Calculated properties

* Ba6N3HCl2 (P-3m1): r²SCAN+rVV10 shortest Ba–N distance 2.76 Å, shortest Ba–H distance 3.01 Å, shortest Ba–Cl distance 3.30 Å
* Li3DySb2 (lithium dysprosium antimonide) (P-3m1): r2SCAN shortest Li–Sb distance 2.72 Å, nearest-neighbour Li–Li distance 2.82 Å, shortest Dy–Sb distance 3.16 Å
* SrIr4SnP2 (P4/mmm): r2SCAN shortest Ir–P distance 2.28 Å, shortest Ir–Sn distance 2.71 Å, shortest Sr–P distance 3.31 Å
* barium tetrafluoroborate (R-3m): r2SCAN shortest B–F distance 1.38 Å, shortest Ba–F distance 2.72 Å
* Rb2InPuCl6 (P21/c): r²SCAN+rVV10 shortest Pu–Cl distance 2.70 Å, shortest In–Cl distance 3.07 Å, shortest Rb–Cl distance 3.23 Å
* Ag2Cs2SeS (P21/m): r²SCAN+rVV10 shortest Ag–S distance 2.36 Å, shortest Ag–Se distance 2.47 Å, shortest Cs–S distance 3.46 Å
* CaNiRh2C (calcium nickel rhodium carbide) (P4/mmm): r2SCAN shortest Ni–C distance 1.96 Å, shortest Rh–C distance 2.07 Å, shortest Ca–Rh distance 2.85 Å
* Sc-Ru-Rh-Al compound ScRuRhAl (F-43m): r2SCAN shortest Ru–Al distance 2.68 Å, shortest Sc–Rh distance 2.68 Å, shortest Sc–Ru distance 2.68 Å
* La-Ni-Ga-Sn compound La2NiGa4Sn2 (I4/mmm): r2SCAN shortest Ni–Ga distance 2.50 Å, shortest Ni–Sn distance 2.58 Å, shortest La–Ga distance 3.26 Å
* Cs6VCl8 (cesium vanadium chloride) (Fm-3m): r²SCAN+U+rVV10 shortest V–Cl distance 2.57 Å, shortest Cs–Cl distance 3.37 Å
* CsNI (C2/m): r²SCAN+rVV10 nearest-neighbour N–N distance 1.09 Å, shortest Cs–N distance 3.59 Å, shortest Cs–I distance 3.79 Å
* Cu2Te2Se (P-1): r2SCAN shortest Cu–Se distance 2.35 Å, shortest Cu–Te distance 2.54 Å
* henmilite Ca2CuB2O12H12 (P-1): r2SCAN shortest H–O distance 0.96 Å, shortest B–O distance 1.46 Å, shortest Cu–O distance 1.94 Å, shortest Ca–O distance 2.38 Å
* Cs3NiCl7 (P4/mbm): r²SCAN+U+rVV10 shortest Ni–Cl distance 2.23 Å, shortest Cs–Cl distance 3.41 Å
* Ba2SnRuO6 (barium tin ruthenium oxide) (Fm-3m): r2SCAN shortest Ru–O distance 2.02 Å, shortest Sn–O distance 2.06 Å, shortest Ba–O distance 2.89 Å
* beta-BiPd: r2SCAN shortest Pd–Bi distance 2.86 Å, nearest-neighbour Pd–Pd distance 2.87 Å
* C22H28F2O9 (C2): r²SCAN+rVV10 shortest H–O distance 0.99 Å, shortest C–H distance 1.08 Å, shortest C–F distance 1.35 Å, nearest-neighbour C–C distance 1.38 Å, shortest C–O distance 1.40 Å
* Ba3Pd2Ge4 (barium palladium germanide) (C2/m): r2SCAN shortest Pd–Ge distance 2.48 Å, shortest Ba–Ge distance 3.43 Å, shortest Ba–Pd distance 3.48 Å
* TlInCl2 (thallium indium chloride) (Amm2): r²SCAN+rVV10 shortest In–Cl distance 2.70 Å, shortest Tl–Cl distance 3.08 Å
* Sc-Ru-Sn compound ScRu4Sn3 (I4/mmm): r2SCAN shortest Ru–Sn distance 2.71 Å, shortest Sc–Ru distance 2.79 Å
* MnSrO2Br (Cmcm): r²SCAN+U shortest Mn–O distance 1.89 Å, shortest Sr–O distance 2.53 Å, shortest Mn–Br distance 3.12 Å
* SrNi3Zn2 (P6/mmm): r2SCAN shortest Ni–Zn distance 2.45 Å, shortest Sr–Zn distance 3.04 Å
* Nb-Co-Pt compound Nb2CoPt (P4/mmm): r2SCAN shortest Nb–Co distance 2.79 Å, shortest Nb–Pt distance 2.79 Å
* BaAu4Si2 (Cmmm): r2SCAN shortest Au–Si distance 2.53 Å, shortest Ba–Au distance 3.30 Å